Computed values

At the r2SCAN meta-GGA level, Zr₆TaHfSi₈ [Pm, monoclinic] (remark: doubtful: it includes the strain energy of another functional's geometry) shows an enthalpy of mixing ΔH_mix from the Pm end members HfZr₃Si₄ and TaZr₃Si₄ of -0.605 meV/atom.